Simulation summary

Task: estimate the HSE result for a V_O–2H complex near the a-Al$_{2}$O$_{3}$/bixbyite In$_{2}$O$_{3}$(001) interface (a-Al$_{2}$O$_{3}$ side of interface 1, d = 5.2 Å) (remark: one site in one model; the defect moves or rebonds away from this site; not checked against measurements).
Answer: binding energy (positive if bound) relative to 2 separate atoms of interstitial H 4.9 Å into the amorphous Al2O3 (Fermi level at the CBM of bixbyite In2O3) 0.93 eV